Computed values

formula	symmetry	system	theory	remark	conduction-band effective mass [m₀]
Al3Ga5C6 (aluminum gallium carbide)	Pm	-	HLE16	-	0.26
BiSbTe3	Pmn2_1	-	rVV10	-	0.10
ZnCdGe2O6	R3	-	LDA	-	0.20
SnPS3	R-3	2D form, 3 layers	LDA	doubtful: the result may have an error that comes from the set-up or the analysis	1.53
K2Li2TiS4 (potassium lithium titanium sulfide)	P1	-	LDA	doubtful	4.77
SrTl2O2 (strontium thallium oxide)	R-3m	-	vdW-DF3-opt2	-	0.25
K2CdGeSe4	I-42m	-	LDA	-	0.47
Ca4N2ClI	R-3m	-	r2SCAN	-	0.58
K2ZrCl4Br2	I4/m	-	PBEsol	doubtful	1.96
Sr2SnI6 (strontium tin iodide)	C2/m	2D form, 1 layer	r2SCAN+D3(BJ)	-	0.50
MgTe	Fm-3m	-	MS-B86bl	doubtful	0.22
LuCuO2	R-3m	-	AM05	-	0.60
Sc2O2ClBr	Pmm2	-	r2SCAN+D3(BJ)-ATM	doubtful	1.72
Hf2TiS4Se2	C2/m	-	r2SCAN+D3(BJ)	-	0.53
Ir4Sb4SeS3	R3	-	r2SCAN	doubtful	0.98
SiSe	Cmc21	sheet, 1 layer	HSE06+D3	doubtful	0.21
Ba4N2ClI	C2/m	-	PBEsol	doubtful: it relaxed to a cell whose proportions differ from the given one's by over 8%	0.55
K2Li3AgV2O8	P-4	-	PBEsol	-	1.92
Sr3CaAu2P2 (strontium calcium gold phosphide)	Cm	-	r2SCAN	doubtful	0.43
Na5HCl2F2	C2/m	-	PBEsol	-	0.73
Mg4Se2IBr3	Cm	-	rVV10	doubtful	0.40
CaMgW2O8	I-4	-	HSE06	doubtful	2.14
Zn3P2O8	P-1	-	vdW-DF-cx	-	0.43
NpO2F2	R-3m	2D form, 3 layers	HSE06+D3(BJ)	doubtful	6.76
Ba3AsPO2Se6	P3m1	-	r2SCAN	doubtful	0.35
LaAuAsH	P3m1	-	WC	doubtful: the gap is so narrow that the bands may be inverted	0.65
MgCdAgInS4	Cm	-	LMBJ	-	0.29
KNa2YBr3Cl3	P1	-	PBEsol	doubtful	3.74